Simulation summary

compound  case  method  remark  result
gas-phase reaction Sr(iPr-amd)2 + H2O → Sr(OH)(iPr-amd) + HiPr-amd  iPr-amd: N,N'-diisopropylacetamidinato  ωB97M(2)//PBE0-D3(BJ)  not checked against measurements; the saddle lies below the separated products; the reactants first form a complex; the barrier from the reactants' complex may be much higher  apparent enthalpy barrier of the single step at 298 K, relative to infinitely separated reactants -72.7 kJ/mol
gas-phase reaction Ni(acac)2 → Ni(acac)(CH3) + CH3C(O)CHCO  acac: acetylacetonate  rev-vdW-DF2//PBE0-D3(BJ)  the same calculation in ωB97M-V missed its lab check on main-group barriers; the saddle lies below the separated products; a ground state's spin is unsure; a bond opens before this saddle, over an unknown barrier; the products need a change of spin  enthalpy barrier at 298 K for one step 158.8 kJ/mol
the gas-phase reaction Y(OEt)3 + NH3 → Y(NH2)(OEt)2 + EtOH  -  ωB97M(2)//PBE0-D3(BJ)  not checked against measurements; the saddle lies below the separated products; the reactants first form a complex; the barrier from the reactants' complex may be much higher  apparent enthalpy barrier of the single step at 298 K, relative to infinitely separated reactants -25.9 kJ/mol
gas-phase reaction SiH3(NiPr2) → SiH(NiPr2) + H2  -  CCSD(T)//PBE0-D3(BJ)  the same calculation in ωB97M-V missed its lab check  one-step enthalpic barrier at 298 K 252.6 kJ/mol
gas-phase reaction Sn(OEt)4 + HF → SnF(OEt)3 + EtOH  -  PBE0-D3(BJ)  not checked against measurements; the saddle lies below the separated products; the reactants first form a complex; the barrier from the reactants' complex may be much higher  apparent enthalpy barrier of the single step at 298 K, relative to infinitely separated reactants -36.0 kJ/mol; entropy of the transition state relative to the separated reactants at 298 K and 1 bar, single step -150 J/(mol K)
gas-phase reaction GaH2(CF3) → GaH + CHF3  -  r²SCAN-D4//PBE0-D3(BJ)  not checked against measurements  one-step enthalpic barrier at 298 K 223.1 kJ/mol
gas-phase reaction RuCp(allyl)(CO) + NH3 → RuCp(NH2)(CO) + propene  -  PBE0-D3(BJ)  not checked against measurements; the saddle lies below the separated products; the barrier from the reactants' complex may be much higher  apparent enthalpy barrier of the single step at 298 K, relative to infinitely separated reactants 88.9 kJ/mol; entropy of the transition state relative to the separated reactants at 298 K and 1 bar, single step -149 J/(mol K)
gas-phase reaction InH2(iPr) → InH3 + propene  -  ωB97M(2)//PBE0-D3(BJ)  not checked against measurements  one-step enthalpic barrier at 298 K 145.4 kJ/mol
gas-phase reaction TiEt4 + HF → TiEt3F + C2H6  -  CCSD(T)//ωB97M-V  not checked against measurements; the reactants first form a complex; the barrier from the reactants' complex may be much higher  apparent enthalpy barrier of the single step at 298 K, relative to infinitely separated reactants -11.2 kJ/mol
gas-phase reaction BH3 + NH3 → BH2(NH2) + H2  -  ωB97M-V//PBE0-D3(BJ)  not checked against measurements; the barrier from the reactants' complex may be much higher  apparent enthalpy barrier of the single step at 298 K, relative to infinitely separated reactants 28.6 kJ/mol; one-step Gibbs activation energy at 298 K and 1 bar with respect to the free reactants 69 kJ/mol; one-step Gibbs activation energy at 500 K and 1 bar with respect to the free reactants 97 kJ/mol; one-step Gibbs activation energy at 700 K and 1 bar with respect to the free reactants 125 kJ/mol
gas-phase reaction SiMe3(NHMe) → SiHMe3 + HN=CH2  -  ωB97M-V//PBE0-D3(BJ)  not checked against measurements  one-step enthalpic barrier at 298 K 336.8 kJ/mol; single-step barrier height in Gibbs free energy at 298 K and 1 bar 344 kJ/mol; single-step barrier height in Gibbs free energy at 500 K and 1 bar 348 kJ/mol; single-step barrier height in Gibbs free energy at 700 K and 1 bar 351 kJ/mol
the gas-phase reaction InMe2(iBu) → InHMe2 + Me2C=CH2  -  PBE0-D3(BJ)  not checked against measurements  one-step enthalpic barrier at 298 K 128.5 kJ/mol; one-step activation entropy at 298 K and 1 bar -21 J/(mol K)
gas-phase silylation Ru(CH3)Cp(CO)2 + SiH4 → Ru(SiH3)Cp(CO)2 + CH4  -  PBE0-D3(BJ)//ωB97X-D3(BJ)  not checked against measurements; part of the path wasn't followed, so the barrier may be higher  ΔH‡(298 K) relative to separated reactants on the singlet surface 136.4 kJ/mol
the gas-phase protolysis In(CH3)3 + HI → In(CH3)2I + CH4  -  r²SCAN-D4//ωB97X-D3(BJ)  the same calculation in ωB97M-V missed its lab check on activation energies  ΔH‡(298 K) relative to separated reactants on the singlet surface -10.4 kJ/mol
gas-phase reaction PH2(OiPr) → PH2(OH) + propene  -  CCSD(T)//PBE0-D3(BJ)  not checked against measurements  one-step enthalpic barrier at 298 K 250.0 kJ/mol
gas-phase reaction HfEt4 → HfHEt3 + C2H4  -  r²SCAN-D4//PBE0-D3(BJ)  not checked against measurements; the saddle lies below the separated products  one-step enthalpic barrier at 298 K 109.4 kJ/mol
gas-phase oxidative addition WCp2 + NH3 → WH(NH2)Cp2  -  ωB97M-V//ωB97X-D3(BJ)  this method missed its lab check on activation energies; strong spin-orbit coupling is left out  ΔH‡(298 K) relative to separated reactants on the singlet surface 39.8 kJ/mol
gas-phase reaction SnH3(NEt2) → SnH4 + EtN=CHMe  -  PBE0-D3(BJ)  not checked against measurements  one-step enthalpic barrier at 298 K 238.1 kJ/mol; one-step activation entropy at 298 K and 1 bar -8 J/(mol K)
vapor-phase reaction of the trimethylenemethane complex Ru(TMM)(CO)2 with NH3 yielding RuH(NH2)(TMM)(CO)2  tmm: trimethylenemethane  r²SCAN-D4//ωB97X-D3(BJ)  the same calculation in ωB97M-V missed its lab check on activation energies  ΔH‡(298 K) relative to separated reactants on the singlet surface 72.5 kJ/mol
gas-phase reaction MnCp2 + NH3 → MnCp(NH2) + CpH  -  ωB97M(2)//PBE0-D3(BJ)  not checked against measurements; the saddle lies below the separated products; a ground state's spin is unsure; the barrier from the reactants' complex may be much higher  apparent enthalpy barrier of the single step at 298 K, relative to infinitely separated reactants 75.6 kJ/mol
the gas-phase reaction Ge(NMe2)2 → GeH(NMe2) + MeN=CH2  -  r²SCAN-D4//PBE0-D3(BJ)  not checked against measurements; the saddle lies below the separated products  one-step enthalpic barrier at 298 K 141.5 kJ/mol
gas-phase reaction cyclo[CH2CH2CH2CH2CHCH] → chd + H2  chd: 1,3-cyclohexadiene  r²SCAN+rVV10//PBE0-D3(BJ)  the same calculation in ωB97M-V missed its lab check on main-group barriers  enthalpy barrier at 298 K for one step 229.9 kJ/mol
gas-phase reaction Rh(MeCp)(C2H4)2 + NH3 → Rh(NH2)(C2H4)2 + MeCpH  -  CCSD(T)//PBE0-D3(BJ)  not checked against measurements; the saddle lies below the separated products; the barrier from the reactants' complex may be much higher  apparent enthalpy barrier of the single step at 298 K, relative to infinitely separated reactants 167.1 kJ/mol
gas-phase reaction AsH3 + NH3 → AsH2(NH2) + H2  -  CCSD(T)//PBE0-D3(BJ)  not checked against measurements; the barrier from the reactants' complex may be much higher  apparent enthalpy barrier of the single step at 298 K, relative to infinitely separated reactants 253.4 kJ/mol